La₂Ni₂Zn in Cmmm, No. 65; r²SCAN; V/N: 21.4 Å³/atom
SiO₂ in Ima2, No. 46; r²SCAN; hole effective mass along the a axis: 2.4 m_e; hole effective mass along the b axis: 13 m_e; c-axis hole mass mh,c: 16 m_e
C₄H₄ClNOS in P2₁/c, No. 14; r2SCAN+rVV10; electron band mass: 4.10 m_e
LaPtGa₂Al₄ in P4/mmm, No. 123; r²SCAN; electron occupation of the 4s subshell per gallium atom: 1.0; EF-referenced center of mass of the occupied Ga 4s partial DOS: -7.19 eV; electron occupation of the 4p subshell per gallium atom: 2.3; EF-referenced center of mass of the occupied Ga 4p partial DOS: -3.10 eV; electron occupation of the 3p subshell per aluminum atom: 2.0; EF-referenced center of mass of the occupied Al 3p partial DOS: -3.93 eV
Mg₂Pd₃Au₄ in C2/m, No. 12; r²SCAN; electronic density of states at the Fermi level N(EF): 0.30 per eV per atom
Ni2HfSi in P63/mmc; r²SCAN; colour parameter L*: 71; CIELAB a*: -5; colour coordinate b*: 0.00; C* value in CIELAB color space: 5
Ba₅Rh₂Au in I4/mcm, No. 140; r²SCAN; rhodium electric field gradient (Vzz): -6.18 ×10²¹ V/m²; asymmetry parameter η of the Rh EFG tensor: 0.31
Sc₂Rh₂In in Immm, No. 71; r²SCAN; ⟨ε2^inter⟩ (800–2500 nm): 24
C₆H₄F₂O in P2₁2₁2₁, No. 19; r2SCAN+rVV10; electron effective mass along the a axis: 3.9 m_e; electron mass parallel to the b-axis: 4.9 m_e; electron effective mass along c: 6.4 m_e
Li₈CrS₆ in P6₃cm, No. 185; r²SCAN; effective hole mass parallel to the ab plane: 2.5 m_e; c-axis hole mass mh,c: 1.9 m_e
MnFeZn₄ in P4/mmm, No. 123; r²SCAN; d ln M/d ln V: 0.75; hydrostatic bulk modulus: 101 GPa
FeSnF₄ in P2₁/c, No. 14; r2SCAN+U; TN: 10 K; mean-field critical temperature: 21 K; asymptotic Curie temperature: -24 K
ZrSnSe₃S in Pmn2₁, No. 31; r2SCAN+rVV10 shifted to the HSE06 gap; calculated optical absorption onset relative to Eg: 0.68 eV; absorption threshold for vertical transitions at α = 10 μm⁻¹: 1.79 eV; α at 589 nm (direct transitions only): 14 per μm; maximum theoretical PV efficiency for a 0.5-micrometer-thick absorber (direct absorption only): 7.4 %
Cu4Al in I4/m; r²SCAN; NN Cu–Cu separation: 2.55 Å; minimum copper–aluminum bond distance d_min: 2.56 Å
Gd₄OsBr₄ in C2/c, No. 15; r2SCAN+rVV10; average Bader volume of Gd: 19.8 Å^3; average Bader volume of Os: 33.3 Å^3; average Bader volume of Br: 35.0 Å^3
RaCoCl₄ in I4₁/amd, No. 141; r2SCAN+U+rVV10; V/N: 33.1 Å³/atom
ordered Sn₀.₇₅Ge₀.₂₅ in P-4m2, No. 115; r²SCAN; colour parameter L*: 71; CIELAB a*: 1; colour coordinate b*: -5; C* value in CIELAB color space: 5
Li₆CuF₈ in I4/mmm, No. 139; r²SCAN; formation energy: -2.86 eV atom⁻¹
KLiRu₂O₈ in C2/m, No. 12; r²SCAN; Js: 0.12 T; spin polarization at the Fermi level: 100 %
AgAlSiSe₄ in I-4, No. 82; r²SCAN; band gap Eg neglecting spin-orbit coupling (r2SCAN): 2.60 eV
LaNiZn in P-62m, No. 189; r²SCAN (remark: metallic, and in good metals electrons carry most of the heat); electronic thermal conductivity κe at 300 K estimated using the Wiedemann-Franz law: 9.9 W/m·K; Pugh ratio (K/G): 3.16; longitudinal sound velocity: 3.78 km s⁻¹; shear wave velocity: 1.78 km s⁻¹; Debye velocity: 2.00 km s⁻¹; Debye temperature θD: 221 K; amorphous limit of the lattice thermal conductivity: 0.56 W/m·K
Ta₅N₆ in P6₃/mcm, No. 193; r²SCAN; electronic density of states at the Fermi level N(EF): 0.35 per eV per atom
MoMn₂P in Cmcm, No. 63; r²SCAN; average partial charge on molybdenum by Bader partitioning: 0.45 e; average partial charge on manganese by Bader partitioning: 0.41 e; average partial charge on phosphorus by Bader partitioning: -1.26 e
Ra₂ScWO₆ in R-3m, No. 166; r2SCAN+U; size of the spin moment per tungsten atom with spin-orbit interaction included: 0.41 Bohr magnetons
Cs2Sc2ZrSe6 in C2/m; r2SCAN+rVV10; ΔE(VB1–VB2): 0.00 eV
SrZn₂F₆ in C2/m, No. 12; r²SCAN; stiffness coefficient c44: 29.7 GPa; stiffness coefficient c55: 35.7 GPa; stiffness coefficient c66: 12.1 GPa; stiffness coefficient c15: 8.0 GPa; stiffness coefficient c25: 10.6 GPa; stiffness coefficient c35: -11.8 GPa
LaCuSb₂ in P4/nmm, No. 129; r2SCAN+rVV10; ⟨ε2^inter⟩ (800–2500 nm): 15
C₁₁H₁₅Cl₂NO₂ in P2₁, No. 4; r2SCAN+rVV10 shifted to the HSE06 gap; index of refraction at 9° to the a-axis for a wavelength of 589 nm: 1.63; refractive index n along [010] at λ = 589 nm: 1.71; refractive index (589 nm, nearly ⊥ ab plane): 1.79
K₂MnZr₂Se₆ in C2/m, No. 12; r2SCAN+rVV10; asymptotic Curie temperature: -19 K
YRuF₆ in R-3, No. 148; r²SCAN; stiffness coefficient c15: -3.8 GPa
Sm₃Cu₄Ge₄ in Immm, No. 71; r²SCAN; electron occupation of the 4p subshell per germanium atom: 3.2; EF-referenced center of mass of the occupied Ge 4p partial DOS: -2.68 eV
Li₅Au₆Sn in Immm, No. 71; r²SCAN; formation energy: -0.48 eV atom⁻¹